[rev-vdW-DF2] BH2OC(CF3)(CHC(CF3)(O)) adsorbed on the Rh(100) surface (remark: a lower, chelated state may have been missed; some starts fell apart, so it may be short-lived): longest O-C bond length within the adsorbate = 1.41 Å, longest C-C bond length within the adsorbate = 1.55 Å, longest C-F bond length within the adsorbate = 1.36 Å
[rev-vdW-DF2] HCOOH on EtCp-precovered Ir(111) (1.9 EtCp/nm²), supercell area of 1.61 nm²: longest O-C bond length within the adsorbate = 1.33 Å, C-H bond length within the adsorbate = 1.11 Å, O-H bond length within the adsorbate = 1.01 Å